First-principles data

Within r2SCAN+rVV10, AlMe3 adsorbed on bare NiAl(110) (coverage 1.08 per nm², intact) is found to have a shortest bond from adsorbate Al to surface Ni of 2.61 Å, a shortest bond from adsorbate Al to surface Al of 2.70 Å, a shortest bond from adsorbate C to surface Al of 2.18 Å and a largest change in Al-C bond length on adsorption of 0.235 Å.